First-principles data

| compound | method | r(C–C) within the adsorbate [Å] | longest Mo–F bond in the adsorbed species [Å] |
|---|---|---|---|
| Mo(C2H5)F3 adsorbed on the Mo(110) surface | rev-vdW-DF2 | 1.53 | 2.09 |